Computed values

r2SCAN run on PdTe (P42/m), neutral Pd interstitial, 32-atom cell finished: density of states N(E) averaged over approximately EF ± 0.4 eV = 0.351 states/eV per atom
r2SCAN run on Co3NiSi8 (Cmmm), neutral silicon vacancy (next to 3 Co and 1 Ni), supercell size: 24 atoms finished: density of states N(E) averaged over approximately EF ± 0.4 eV = 0.338 states/eV per atom
PBEsol run on Ti2GeSi3 (C222_1) finished: density of states N(E) averaged over approximately EF ± 0.4 eV = 0.352 states/eV per atom
revPBE run on RuB2-type OsB2 finished: density of states N(E) averaged over approximately EF ± 0.4 eV = 0.224 states/eV per atom